DFT results

B on Si's site with added H near the interface of pseudomorphic Si0.75Ge0.25 on Si(001), in the Si0.75Ge0.25, 0.7 Å away from interface 1; HSE06 hybrid DFT (remark: one site in one model; the passivant doesn't stay bonded at the defect; this method missed its lab check); isotropic H-1 hyperfine coupling of the atom with the most spin (charge state -1) 495.4 MHz